At the DD-PBE0 on HSE06 geometries level, Se<sub>Si</sub> in silicon-I (charge +1, spin 1/2, about Td symmetry, nucleus: Si with 4 Si at 2.35 to 2.36 Å, 3.71 Å from the atom with the most spin, mean of 12 alike) shows a spin-up minus spin-down electron count in the atom's Voronoi cell of 0.009 electrons.